Computed values

Crystal	Symmetry	Case	Functional	Remark	Result
Bi8 I3 Pt5	C2/m	r²SCAN geometry, b < c < a setting	HSE06 + Boltzmann transport with a constant mean free path	the same calculation in r2SCAN missed its lab check; without dispersion, so weakly bound layers or chains may lie too far apart; so anisotropic that a polycrystal's value can lie far from the mean	ordinary R_H at 295 K (low-field limit, directional average, negative if electron-like) 19.8 ×10⁻¹⁰ m³/C
NbBe12	I4/mmm	r2SCAN structure	r²SCAN + Boltzmann transport with a constant relaxation time	this method missed its lab check on Hall coefficients for a constant mean free path	ordinary low-field Hall coefficient R_H for B ∥ a at 295 K (negative for electrons) 4.46 ×10⁻¹⁰ m³/C; initial slope dρ_H/dB of the ordinary Hall resistivity at 295 K for B ∥ c (negative if electron-like) 9.09 ×10⁻¹⁰ m³/C; ordinary R_H at 295 K (low-field limit, directional average, negative if electron-like) 6.00 ×10⁻¹⁰ m³/C
Hf2PdH2	I4/mmm	r2SCAN structure	HSE06 + Boltzmann transport with a constant mean free path	the same calculation in r2SCAN missed its lab check; a component's sign depends on the scattering that is assumed	ordinary low-field Hall coefficient R_H for B ∥ a at 295 K (negative for electrons) -1.43 ×10⁻¹⁰ m³/C; initial slope dρ_H/dB of the ordinary Hall resistivity at 295 K for B ∥ c (negative if electron-like) 0.656 ×10⁻¹⁰ m³/C; ordinary R_H at 295 K (low-field limit, directional average, negative if electron-like) -0.734 ×10⁻¹⁰ m³/C
ZrRuAs	P-62m	r2SCAN structure	PBEsol + Boltzmann transport with a constant mean free path	the same calculation in r2SCAN missed its lab check; so anisotropic that a polycrystal's value can lie far from the mean	ordinary low-field Hall coefficient R_H for B ∥ a at 295 K (negative for electrons) -0.530 ×10⁻¹⁰ m³/C; initial slope dρ_H/dB of the ordinary Hall resistivity at 295 K for B ∥ c (negative if electron-like) 23.1 ×10⁻¹⁰ m³/C; ordinary R_H at 295 K (low-field limit, directional average, negative if electron-like) 7.35 ×10⁻¹⁰ m³/C
Ru1 Si1 Y1	Pnma	r2SCAN-relaxed structure, b < a < c	PBEsol + Boltzmann transport with a constant mean free path	the same calculation in r2SCAN missed its lab check; so anisotropic that a polycrystal's value can lie far from the mean	ordinary low-field Hall coefficient R_H for B ∥ a at 295 K (negative for electrons) 3.79 ×10⁻¹⁰ m³/C; ordinary R_H (B ∥ b, B → 0, 295 K) 7.99 ×10⁻¹⁰ m³/C; initial slope dρ_H/dB of the ordinary Hall resistivity at 295 K for B ∥ c (negative if electron-like) 5.52 ×10⁻¹⁰ m³/C; ordinary R_H at 295 K (low-field limit, directional average, negative if electron-like) 5.77 ×10⁻¹⁰ m³/C
Y2Al	Pnma	r2SCAN structure, axes b < a < c	PBEsol + Boltzmann transport with a constant relaxation time	the same calculation in r2SCAN missed its lab check on Hall coefficients for a constant mean free path	ordinary low-field Hall coefficient R_H for B ∥ a at 295 K (negative for electrons) 2.07 ×10⁻¹⁰ m³/C; ordinary R_H (B ∥ b, B → 0, 295 K) 0.617 ×10⁻¹⁰ m³/C; initial slope dρ_H/dB of the ordinary Hall resistivity at 295 K for B ∥ c (negative if electron-like) -10.8 ×10⁻¹⁰ m³/C; ordinary R_H at 295 K (low-field limit, directional average, negative if electron-like) -2.69 ×10⁻¹⁰ m³/C
Pb3 Zr5	P6_3/mcm	r²SCAN geometry	r²SCAN + Boltzmann transport with a constant mean free path	this method missed its lab check; a component's sign depends on the scattering that is assumed; the bands' parts of the mean Hall coefficient nearly cancel, so unequal scattering could change even its sign	ordinary low-field Hall coefficient R_H for B ∥ a at 295 K (negative for electrons) -2.82 ×10⁻¹⁰ m³/C; initial slope dρ_H/dB of the ordinary Hall resistivity at 295 K for B ∥ c (negative if electron-like) 7.95 ×10⁻¹⁰ m³/C; ordinary R_H at 295 K (low-field limit, directional average, negative if electron-like) 0.767 ×10⁻¹⁰ m³/C
Sc1 Sn2	I4_1/amd	r²SCAN geometry	LAK + Boltzmann transport with a constant mean free path	the same calculation in r2SCAN missed its lab check; so anisotropic that a polycrystal's value can lie far from the mean	ordinary low-field Hall coefficient R_H for B ∥ a at 295 K (negative for electrons) -1.62 ×10⁻¹⁰ m³/C; initial slope dρ_H/dB of the ordinary Hall resistivity at 295 K for B ∥ c (negative if electron-like) -0.594 ×10⁻¹⁰ m³/C; ordinary R_H at 295 K (low-field limit, directional average, negative if electron-like) -1.28 ×10⁻¹⁰ m³/C
SrNi4Sn2	I4/mcm	r2SCAN structure	r²SCAN + Boltzmann transport with a constant relaxation time	this method missed its lab check on Hall coefficients for a constant mean free path	ordinary low-field Hall coefficient R_H for B ∥ a at 295 K (negative for electrons) -1.20 ×10⁻¹⁰ m³/C; initial slope dρ_H/dB of the ordinary Hall resistivity at 295 K for B ∥ c (negative if electron-like) -2.35 ×10⁻¹⁰ m³/C; ordinary R_H at 295 K (low-field limit, directional average, negative if electron-like) -1.58 ×10⁻¹⁰ m³/C
Ni3Te2	P21/m	r2SCAN structure, axes b < a < c	PBEsol + Boltzmann transport with a constant mean free path	the same calculation in r2SCAN missed its lab check; a component's sign depends on the scattering that is assumed	ordinary R_H at 295 K (low-field limit, directional average, negative if electron-like) 0.719 ×10⁻¹⁰ m³/C
Ti2CdC MAX phase	-	r²SCAN geometry	HSE06 + Boltzmann transport with a constant mean free path	the same calculation in r2SCAN missed its lab check; a component's sign depends on the scattering that is assumed; so anisotropic that a polycrystal's value can lie far from the mean	ordinary low-field Hall coefficient R_H for B ∥ a at 295 K (negative for electrons) 7.20 ×10⁻¹⁰ m³/C; initial slope dρ_H/dB of the ordinary Hall resistivity at 295 K for B ∥ c (negative if electron-like) 0.656 ×10⁻¹⁰ m³/C; ordinary R_H at 295 K (low-field limit, directional average, negative if electron-like) 5.01 ×10⁻¹⁰ m³/C
C4 Os1 Sc3	C2/m	r²SCAN geometry, b < c < a setting	LAK + Boltzmann transport with a constant mean free path	the same calculation in r2SCAN missed its lab check; may not be converged; so anisotropic that a polycrystal's value can lie far from the mean	ordinary R_H at 295 K (low-field limit, directional average, negative if electron-like) 1.77 ×10⁻¹⁰ m³/C
Pt11 Zr9	I4/m	r²SCAN geometry	PBEsol + Boltzmann transport with a constant relaxation time	the same calculation in r2SCAN missed its lab check on Hall coefficients for a constant mean free path; the mean Hall coefficient's sign depends on the scattering that is assumed	ordinary low-field Hall coefficient R_H for B ∥ a at 295 K (negative for electrons) -1.44 ×10⁻¹⁰ m³/C; initial slope dρ_H/dB of the ordinary Hall resistivity at 295 K for B ∥ c (negative if electron-like) -0.354 ×10⁻¹⁰ m³/C; ordinary R_H at 295 K (low-field limit, directional average, negative if electron-like) -1.08 ×10⁻¹⁰ m³/C
D022 TaNi3	I4/mmm	r²SCAN geometry	HSE06 + Boltzmann transport with a constant relaxation time	the same calculation in r2SCAN missed its lab check on Hall coefficients for a constant mean free path	ordinary low-field Hall coefficient R_H for B ∥ a at 295 K (negative for electrons) 1.35 ×10⁻¹⁰ m³/C; initial slope dρ_H/dB of the ordinary Hall resistivity at 295 K for B ∥ c (negative if electron-like) 2.19 ×10⁻¹⁰ m³/C; ordinary R_H at 295 K (low-field limit, directional average, negative if electron-like) 1.63 ×10⁻¹⁰ m³/C
Ge4 La1 Rh6	P-6m2	r²SCAN geometry	r²SCAN + Boltzmann transport with a constant mean free path	this method missed its lab check; the bands' parts of the mean Hall coefficient nearly cancel, so unequal scattering could change even its sign	ordinary low-field Hall coefficient R_H for B ∥ a at 295 K (negative for electrons) 4.18 ×10⁻¹⁰ m³/C; initial slope dρ_H/dB of the ordinary Hall resistivity at 295 K for B ∥ c (negative if electron-like) -10.2 ×10⁻¹⁰ m³/C; ordinary R_H at 295 K (low-field limit, directional average, negative if electron-like) -0.605 ×10⁻¹⁰ m³/C
Pd1 Sc2	Fd-3m	r²SCAN geometry	r²SCAN + SOC + Boltzmann transport with a constant mean free path	the same calculation in r2SCAN missed its lab check; it has a gap, or nearly one, in some functional, so may be no metal	ordinary Hall coefficient R_0 in the weak-field limit at 295 K (negative for electron-like carriers) 8.92 ×10⁻¹⁰ m³/C
rock-salt HfC	-	-	RPBE + Boltzmann transport with electron-phonon scattering	the same calculation in r2SCAN missed its lab check on Hall coefficients for a constant mean free path	ordinary Hall coefficient R_0 in the weak-field limit at 295 K (negative for electron-like carriers) 2.88 ×10⁻¹⁰ m³/C; phonon-limited μ_H(295 K) 21 cm²/Vs
Rb5Cd2Tl11	Amm2	r2SCAN structure, axes a < c < b	r²SCAN + Boltzmann transport with a constant relaxation time	this method missed its lab check on Hall coefficients for a constant mean free path; may not be converged; so anisotropic that a polycrystal's value can lie far from the mean; numerically unsure, as it hardly conducts in one direction	ordinary low-field Hall coefficient R_H for B ∥ a at 295 K (negative for electrons) 97.5 ×10⁻¹⁰ m³/C; ordinary R_H (B ∥ b, B → 0, 295 K) 37.9 ×10⁻¹⁰ m³/C; initial slope dρ_H/dB of the ordinary Hall resistivity at 295 K for B ∥ c (negative if electron-like) 47.4 ×10⁻¹⁰ m³/C; ordinary R_H at 295 K (low-field limit, directional average, negative if electron-like) 60.9 ×10⁻¹⁰ m³/C
Au2 Y3	P4/mbm	r²SCAN geometry	r²SCAN + Boltzmann transport with a constant relaxation time	this method missed its lab check on Hall coefficients for a constant mean free path	ordinary low-field Hall coefficient R_H for B ∥ a at 295 K (negative for electrons) -5.70 ×10⁻¹⁰ m³/C; initial slope dρ_H/dB of the ordinary Hall resistivity at 295 K for B ∥ c (negative if electron-like) 13.6 ×10⁻¹⁰ m³/C; ordinary R_H at 295 K (low-field limit, directional average, negative if electron-like) 0.719 ×10⁻¹⁰ m³/C
Al1 Pt2	Pnma	r2SCAN-relaxed structure, b < a < c	r²SCAN + Boltzmann transport with a constant relaxation time	this method missed its lab check on Hall coefficients for a constant mean free path; a component's sign depends on the scattering that is assumed	ordinary low-field Hall coefficient R_H for B ∥ a at 295 K (negative for electrons) 3.21 ×10⁻¹⁰ m³/C; ordinary R_H (B ∥ b, B → 0, 295 K) 1.16 ×10⁻¹⁰ m³/C; initial slope dρ_H/dB of the ordinary Hall resistivity at 295 K for B ∥ c (negative if electron-like) 3.47 ×10⁻¹⁰ m³/C; ordinary R_H at 295 K (low-field limit, directional average, negative if electron-like) 2.61 ×10⁻¹⁰ m³/C
Rh1 Sr2	Fm-3m	r²SCAN geometry	HSE06 + Boltzmann transport with a constant mean free path	the same calculation in r2SCAN missed its lab check; the lattice has imaginary phonons at 295 K in one or more functionals	ordinary Hall coefficient R_0 in the weak-field limit at 295 K (negative for electron-like carriers) -0.820 ×10⁻¹⁰ m³/C
Ge2 La1 Rh1	Cmcm	r2SCAN-relaxed structure, c < a < b	PBEsol + Boltzmann transport with a constant mean free path	the same calculation in r2SCAN missed its lab check; a component's sign depends on the scattering that is assumed; so anisotropic that a polycrystal's value can lie far from the mean	ordinary low-field Hall coefficient R_H for B ∥ a at 295 K (negative for electrons) 4.15 ×10⁻¹⁰ m³/C; ordinary R_H (B ∥ b, B → 0, 295 K) -0.515 ×10⁻¹⁰ m³/C; initial slope dρ_H/dB of the ordinary Hall resistivity at 295 K for B ∥ c (negative if electron-like) 2.35 ×10⁻¹⁰ m³/C; ordinary R_H at 295 K (low-field limit, directional average, negative if electron-like) 2.00 ×10⁻¹⁰ m³/C
MgNiGe	Pnma	r2SCAN structure, axes b < a < c	r²SCAN + Boltzmann transport with a constant relaxation time	this method missed its lab check on Hall coefficients for a constant mean free path; the mean Hall coefficient's sign depends on the scattering that is assumed; so anisotropic that a polycrystal's value can lie far from the mean	ordinary low-field Hall coefficient R_H for B ∥ a at 295 K (negative for electrons) 2.30 ×10⁻¹⁰ m³/C; ordinary R_H (B ∥ b, B → 0, 295 K) 0.902 ×10⁻¹⁰ m³/C; initial slope dρ_H/dB of the ordinary Hall resistivity at 295 K for B ∥ c (negative if electron-like) 1.80 ×10⁻¹⁰ m³/C; ordinary R_H at 295 K (low-field limit, directional average, negative if electron-like) 1.67 ×10⁻¹⁰ m³/C
CuAu-type NaBi	-	r²SCAN geometry	r²SCAN + SOC + Boltzmann transport with a constant mean free path	the same calculation in r2SCAN missed its lab check; without dispersion, so weakly bound layers or chains may lie too far apart; the lattice has imaginary phonons at 295 K in one or more functionals; a component's sign depends on the scattering that is assumed; so anisotropic that a polycrystal's value can lie far from the mean	ordinary low-field Hall coefficient R_H for B ∥ a at 295 K (negative for electrons) -2.68 ×10⁻¹⁰ m³/C; initial slope dρ_H/dB of the ordinary Hall resistivity at 295 K for B ∥ c (negative if electron-like) -1.87 ×10⁻¹⁰ m³/C; ordinary R_H at 295 K (low-field limit, directional average, negative if electron-like) -2.41 ×10⁻¹⁰ m³/C
beta-LiPb	Pm-3m	r²SCAN geometry	PBEsol + Boltzmann transport with a constant mean free path	the same calculation in r2SCAN missed its lab check; the lattice has imaginary phonons at 295 K in one or more functionals	ordinary Hall coefficient R_0 in the weak-field limit at 295 K (negative for electron-like carriers) -0.157 ×10⁻¹⁰ m³/C
Hf3 Sb1	I-4	r²SCAN geometry	PBEsol + Boltzmann transport with a constant mean free path	the same calculation in r2SCAN missed its lab check; so anisotropic that a polycrystal's value can lie far from the mean	ordinary low-field Hall coefficient R_H for B ∥ a at 295 K (negative for electrons) -6.43 ×10⁻¹⁰ m³/C; initial slope dρ_H/dB of the ordinary Hall resistivity at 295 K for B ∥ c (negative if electron-like) 0.574 ×10⁻¹⁰ m³/C; ordinary R_H at 295 K (low-field limit, directional average, negative if electron-like) -4.09 ×10⁻¹⁰ m³/C
Hg3 Li1	P6_3/mmc	r²SCAN geometry	HSE06 + Boltzmann transport with a constant mean free path	the same calculation in r2SCAN missed its lab check	ordinary low-field Hall coefficient R_H for B ∥ a at 295 K (negative for electrons) -1.08 ×10⁻¹⁰ m³/C; initial slope dρ_H/dB of the ordinary Hall resistivity at 295 K for B ∥ c (negative if electron-like) 0.343 ×10⁻¹⁰ m³/C; ordinary R_H at 295 K (low-field limit, directional average, negative if electron-like) -0.604 ×10⁻¹⁰ m³/C
Co1 Hf1 P1	Pnma	r2SCAN-relaxed structure, b < a < c	r²SCAN + SOC + Boltzmann transport with a constant mean free path	the same calculation in r2SCAN missed its lab check; its Fermi surface is small, so slight doping could change this greatly	ordinary low-field Hall coefficient R_H for B ∥ a at 295 K (negative for electrons) -215 ×10⁻¹⁰ m³/C; ordinary R_H (B ∥ b, B → 0, 295 K) 26.9 ×10⁻¹⁰ m³/C; initial slope dρ_H/dB of the ordinary Hall resistivity at 295 K for B ∥ c (negative if electron-like) 130 ×10⁻¹⁰ m³/C; ordinary R_H at 295 K (low-field limit, directional average, negative if electron-like) -19.3 ×10⁻¹⁰ m³/C
Ir1 Lu1 Sn1	P-62m	r²SCAN geometry	LAK + Boltzmann transport with a constant mean free path	the same calculation in r2SCAN missed its lab check; a component's sign depends on the scattering that is assumed; so anisotropic that a polycrystal's value can lie far from the mean	ordinary low-field Hall coefficient R_H for B ∥ a at 295 K (negative for electrons) -1.07 ×10⁻¹⁰ m³/C; initial slope dρ_H/dB of the ordinary Hall resistivity at 295 K for B ∥ c (negative if electron-like) 14.5 ×10⁻¹⁰ m³/C; ordinary R_H at 295 K (low-field limit, directional average, negative if electron-like) 4.12 ×10⁻¹⁰ m³/C
Nb3Al2C	P4132	r2SCAN structure	HSE06 + Boltzmann transport with a constant mean free path	the same calculation in r2SCAN missed its lab check	ordinary Hall coefficient R_0 in the weak-field limit at 295 K (negative for electron-like carriers) -14.5 ×10⁻¹⁰ m³/C
Ga1 Hf1 Pd1	P-62c	r²SCAN geometry	r²SCAN + SOC + Boltzmann transport with a constant relaxation time	the same calculation in r2SCAN missed its lab check on Hall coefficients for a constant mean free path; so anisotropic that a polycrystal's value can lie far from the mean	ordinary low-field Hall coefficient R_H for B ∥ a at 295 K (negative for electrons) -13.5 ×10⁻¹⁰ m³/C; initial slope dρ_H/dB of the ordinary Hall resistivity at 295 K for B ∥ c (negative if electron-like) -11.4 ×10⁻¹⁰ m³/C; ordinary R_H at 295 K (low-field limit, directional average, negative if electron-like) -12.8 ×10⁻¹⁰ m³/C
L10 PtZn	P4/mmm	-	PBEsol + Boltzmann transport with electron-phonon scattering	the same calculation in r2SCAN missed its lab check on Hall coefficients for a constant mean free path	ordinary low-field Hall coefficient R_H for B ∥ a at 295 K (negative for electrons) 0.028 ×10⁻¹⁰ m³/C; initial slope dρ_H/dB of the ordinary Hall resistivity at 295 K for B ∥ c (negative if electron-like) 2.08 ×10⁻¹⁰ m³/C; ordinary R_H at 295 K (low-field limit, directional average, negative if electron-like) 0.710 ×10⁻¹⁰ m³/C; Hall mobility μ_H limited by electron-phonon scattering (T = 295 K, from orientationally averaged quantities) 24 cm²/Vs